Calculated properties

| Compound | Space group | Case | Functional | Result |
|---|---|---|---|---|
| Ti$_2$VPtN | P4/mmm | -0.5% biaxial strain in the (110) plane | DFT (PBEsol) | density of states within about 0.2 eV of the Fermi energy 0.698 states/eV per atom; strain energy E$_s$ 0.967 meV per atom; mean in-plane stress σ$_∥$ (positive = tensile) -2.224 GPa |
| MgCrMoO6 | Cm | - | hybrid DFT (HSE06) | magnetic moment 0.2 Bohr magnetons per atom |
| Au$_2$CuSn$_4$ | R$\bar{3}$m | - | DFT (PBEsol) | average volume per atom 22 Å³ per atom |
| CuCdZn$_2$O$_4$ | P3m1 | - | r2SCAN+rVV10 | magnetic moment 0.1 Bohr magnetons per atom |